DFT results

Within DFT-PBE, SnGeSe4 (P-42_1m) is found to have an atomic volume of 27.2 Å^3/atom. Within DFT (LDA), Mg3BiPAs2 (P-6m2) is found to have a ΔHf of -0.16 eV atom⁻¹. Within DFT-PBE, Zn2SnGeO6 (R3) is found to have an electron band mass of 0.19 m0. Within MACE-MPA-0 (machine-learned potential), TiCo2Ta (P4/mmm) (remark: not the ground state; without LO-TO splitting) is found to have a highest Γ-point phonon frequency of 208 cm⁻¹.